Calculated properties

Formula, Symmetry, System, Method, Remark, Largest atomic spin magnetic moment [μB]
ordered Ba₀.₅Sr₀.₅V₂MoO₈, "C2/m, no. 12", -, PBEsol, -, 1.096
Ca2Ga2O5, Ima2, "Cd substituting for Ga (4-fold site), 12.5% Cd", PBE0-1/3, -, 0.222
Sr₂CuP₂O₈, "C2/m, no. 12", -, SOGGA11, not the ground state, 0.642
BaNbRhO₆, "P312, no. 149", -, LDA, -, 0.994
scheelite-type EuMoO₄(001) surface, -, 11.5 Å thick film, PBEsol, -, 6.589
FePd₂Cu(110) surface, "P4/mmm, no. 123", 7.7 Å thick film, HSE06, -, 3.550
CrBr2, P42/mnm, "(001) surface, 9.4 Å film", vdW-DF2, -, 3.753
In₂SnTe, "I4̄2d, no. 122", "neutral point defect In_Sn, cell size N_atoms = 32", HSEsol, -, 0.201
CuMoO₄-III, -, -, HISS, not the ground state, 0.802
VOCl, "Pmmn, no. 59", "nanosheet, layer count 2", r2SCAN+D3(BJ), -, 1.876
Sr6PdNi, P-31c, "Pt substituting for Pd, 1 in 4", r2SCAN+rVV10, -, 0.163
MgVO3, Cmcm, "(010) surface, 20.3 Å film", r2SCAN+rVV10, -, 0.800